Formula; System; Theory; Remark; Alloy formation energy referenced to the corresponding SnTe₂ and SnSe₂ sheets [meV per atom]
Sn3Te4Se2; sheet; revPBE; doubtful: it includes the strain energy of another functional's geometry; 7.150